## NiAs-type PtSn (P63/mmc)
WC results
D(E) averaged from about 0.2 eV below to about 0.2 eV above E_F: 0.373 states/eV per atom
Fermi-surface average of v_F: 9.547 10⁵ m/s

## Ru, at 8 gigapascals
EAM (force field) results
remark: without LO-TO splitting
highest Γ-point phonon frequency: 310 cm⁻¹

## LuNbO4 (P21, no. 4)
DFT (PBEsol) results
remark: doubtful
hole conductivity effective mass (directional harmonic mean): 2.123 m₀

## V6FeAu (Pm-3, no. 200), [110], [001] shear strain component = +2.4%
MACE-MPA-0 (machine-learned potential) results
total energy per atom referenced to zero strain: 1.372 meV atom⁻¹
tangential stress: 1.368 GPa

## Sr3ZrRuO7 (I4mm, no. 107)
r2SCAN meta-GGA results
net spin moment: 0.17 μ_B/atom

## Ta2NbVO10 (Pm, no. 6), under uniaxial strain of -0.75% in the [001] direction
DFT (PBE) results
total energy per atom referenced to zero strain: 0.514 meV atom⁻¹
uniaxial stress (tension positive): -1.497 GPa

## Bi2Te3 (R-3m, no. 166)
PBE+D3(BJ) results
remark: doubtful: the gap is so narrow that the bands may be inverted
hole conductivity effective mass (directional harmonic mean): 0.066 m₀
lab value: hole mass = 0.21 m_e (300 K)

## SiGe (P-3m1, no. 164)
DFT (PBEsol) results
cell volume per atom: 21.3 Å³/atom

## Ge2SbAlS5, two-dimensional structure
GLLB-SC results
calculated direct band gap: 1.136 eV

## MgTe3 (P-421m)
DFT (PBEsol) results
remark: without LO-TO splitting
highest Γ-point phonon frequency: 235 cm⁻¹

## Au2AgSn (P-6m2, no. 187)
BLYP results
cell volume per atom: 24.5 Å³/atom

## VPtS2Se2 (P-3m1, no. 164)
PBE+D3(BJ) results
D(E) averaged from about 0.2 eV below to about 0.2 eV above E_F: 0.504 states/eV per atom
spin polarisation near the Fermi level: 72.79 %
maximum site-projected spin moment: 1.363 μB